First-principles data

crystal	space group	system	method	remark	result
gas-phase reaction SiH2Cl2 → SiHCl + HCl	-	-	transition-state theory on PBE0-D3(BJ)	not checked against measurements; the saddle lies below the separated products	log10 of the high-pressure-limit unimolecular rate constant k∞ in s⁻¹ at 200 °C -16.9; log10 of the high-pressure-limit unimolecular rate constant k∞ in s⁻¹ at 300 °C -11.4; log10 of the high-pressure-limit unimolecular rate constant k∞ in s⁻¹ at 400 °C -7.6
gas-phase ion-pair formation e⁻ + ZnCl2(NCMe) → ZnCl(NCMe)⁺ + Cl⁻ + e⁻	-	NCMe: acetonitrile	PBE0-D3(BJ)//ωB97X-D3(BJ)	not checked against measurements	thermochemical threshold at 0 K 6.81 eV
Si2N2O	Cmc21	vacancy of O, charge -1, spin 1/2, about C1 symmetry	r2SCAN on HSE06 geometries	-	summed spin population Σρ(N) 0.26 electrons; summed spin population Σρ(O) 0.07 electrons; summed spin population Σρ(Si) 0.67 electrons
the aqueous cleavage of the Si-O bond of Si(CH3)2(OH)-OSiH3 (a cluster model of a low-k organosilicate) by water	-	3 further explicit waters, in pure water, associative path	ωB97M-V/SMD//B3LYP-D4	this method missed its lab check; the change with temperature is unreliable	Gibbs free energy barrier at 80 °C (largest rise from the reactants or any preceding minimum) 139.7 kJ mol⁻¹; per-bond log10 TST rate (rate in s⁻¹) in water alone at T = 80 °C -7.8; Gibbs free energy barrier at 160 °C (largest rise from the reactants or any preceding minimum) 154.9 kJ mol⁻¹; per-bond log10 TST rate (rate in s⁻¹) in water alone at T = 160 °C -5.7